{"compound": "cubic Ba8Sr8Ca8Mo7SeO48", "space_group": "F-43m, no. 216", "method": "r²SCAN", "net magnetization [Bohr magnetons per atom]": 0.0}
{"compound": "monoclinic La24ThTi11O60", "space_group": "Pm, no. 6", "method": "HSE", "theoretical Eg (with SOC) [eV]": 5.02}